Simulation summary

According to AM05, orthorhombic RuCoNiSi6 in Imm2 has a DOS near E_F (about ±0.2 eV) of 0.343 states/eV per atom.
According to rev-vdW-DF2, tetragonal NbZrC2 in P4/mmm (at the lattice parameters of HfZrC2) has a DOS near E_F (about ±0.2 eV) of 0.335 states/eV per atom.
According to AM05, Ba2HfTiSe6 in P-3m1 has a DOS near E_F (about ±0.2 eV) of 0.281 states/eV per atom.
According to DFT-PBEsol, tetragonal rubidium triiodide in I4/mmm (remark: doubtful) has a DOS near E_F (about ±0.2 eV) of 0.745 states/eV per atom.
According to DFT-r2SCAN, Ta2Nb2TiC5 in Cm has a DOS near E_F (about ±0.2 eV) of 0.289 states/eV per atom.
At the SCAN level, monoclinic MnPTe3 in C2/m shows a DOS near E_F (about ±0.2 eV) of 0.434 states/eV per atom, a degree of spin polarisation around E_F of 43.43 % and a largest local magnetic moment (spin contribution) of 3.981 μB.
At the WC level, a nanosheet of nickel(II) telluride shows a DOS near E_F (about ±0.2 eV) of 0.984 states/eV per atom.
According to DFT-PBEsol, a nanosheet of tungsten disulfide (uniaxially strained by +6% along a shortest lattice vector) has a DOS near E_F (about ±0.2 eV) of 0.342 states/eV per atom, an E_strain of 32.02 meV/atom and a uniaxial stress as force per unit width (positive for tension) of 5.180 N/m.